LaMn2AlGaC (P4mm) by r2SCAN (remark: doubtful: the reference from which the result counts may be unsound) → formation energy referenced to the P4/mmm phases of LaMn₂Al₂C and LaMn₂Ga₂C -20.42 meV atom⁻¹